DFT results

According to DFT-r2SCAN, an O vacancy in a stack of amorphous Al2O3 sandwiched between Mo(110) electrodes, with an excess of 6.2 O per nm² (3.7 Å from the electrode's outer plane at interface 1, in the amorphous Al2O3, at a site bonded to 3 Al, 8.9×10¹³ per cm²) (remark: one site in one model; includes a wider rearrangement of the stack; not checked against measurements) has a formation energy with EF at the electrode Fermi level, relative to O2 molecules of 7.08 eV, an energy to transfer this site's O into an inner interstitial site of the electrode (negative if energetically favourable) of 5.95 eV and a segregation energy of this site's O to the nearer interface (negative = segregation favored) of 2.31 eV.

According to LAK, Cl replacing C in the Ti3AlC(001)/m-HfO2(001)/Ti3AlC(001) MIM stack (0.8 Å inside the electrode from interface 1, at a site bonded to 6 Ti, 7.5×10¹³ per cm²) (remark: one site in one model; the defect moves or rebonds away from this site; includes a wider rearrangement of the stack; far spins add noise; not checked against measurements) has a formation energy at the electrode's Fermi level (against Cl2 molecules and graphite) of 1.61 eV.